ordered TlAlS0.5Se1.5 (P3m1, No. 156), -0.8% uniaxial strain along [1-100]; PET-OMat-S+D3(BJ) (machine-learned potential); V/N 26.0 A^3/atom